Calculated properties

1. Cd3HgSb4As3P (R3m): hybrid DFT (HSE06) calculated band gap 0.00 eV
2. Zr$_2$Al (I4/mmm), on the lattice of Ti2Al: hybrid DFT (HSE06) density of states within about 0.2 eV of the Fermi level 0.476 states/eV per atom, mean Fermi velocity 5.781 10⁵ m/s
3. Ti$_2$AlAg (P4/mmm): EAM (force field) lowest optical phonon at the zone centre (negative if imaginary) 129.9 cm⁻¹
4. Ba$_2$N$_2$Cl (C2/c): DFT (PBEsol) (remark: without LO-TO splitting) highest zone-center phonon 1318 cm-1
5. Hf$_4$AuGa (I422): DFT (r2SCAN) (remark: doubtful) resistivity at 300 K 110.6 μΩ cm
6. BaSnSb$_2$O$_8$ (P$\bar{3}$m1): hybrid DFT (HSE06) calculated band gap 3.12 eV
7. As$_4$S$_3$O (P1), -3% biaxial strain in the (001) plane: PET-OMAD-S+D3(BJ) (machine-learned potential) volume 18.6 Å³/atom
8. NaNbO$_2$ (P6$_3$/mmc): hybrid DFT (HSE06) calculated band gap 2.29 eV
9. CoNiTe2O2 (P4mm): LDA+U magnetic moment 0.47 μB/atom
10. Co$_2$ZnSi (Cmmm): MS2 calculated band gap 0.00 eV
11. LaCuTe (P$\bar{6}$m2), on the lattice of LaPdTe: DFT (PBEsol) resistivity times mean free path, ρλ (in the basal plane) 77.53 10⁻¹⁶ Ω m², resistivity times mean free path, ρλ (along c) 66.42 10⁻¹⁶ Ω m²
12. ScLa (P$\bar{3}$m1): r2SCAN-L formation energy 0.09 eV/atom